[G0W0 with the Bethe-Salpeter equation (from r2SCAN)] AlN (space group F-43m): G0W0-BSE energy of the first direct exciton = 6.08 eV, calculated excitonic binding energy entering the optical bandgap = 0.22 eV
[G0W0 with the Bethe-Salpeter equation (from r2SCAN)] calcium titanium oxide Ca2Ti3O8 (space group C2/m, #12): G0W0-BSE energy of the first direct exciton = 4.21 eV, calculated excitonic binding energy entering the optical bandgap = 0.86 eV
[G0W0 with the Wannier-Mott model (from r2SCAN)] calcium lead sulfide Ca3PbS4 (space group Cmmm, #65) (remark: with the binding by the Wannier-Mott model): G0W0-BSE energy of the first direct exciton = 3.82 eV
[G0W0 with the Bethe-Salpeter equation (from r2SCAN)] Zr3O3N2 (space group Cmcm, #63): G0W0-BSE energy of the first direct exciton = 4.13 eV, calculated excitonic binding energy entering the optical bandgap = 0.43 eV
[G0W0 with the Wannier-Mott model (from r2SCAN)] zinc-blende BeTe (remark: with the binding by the Wannier-Mott model): G0W0-BSE energy of the first direct exciton = 5.01 eV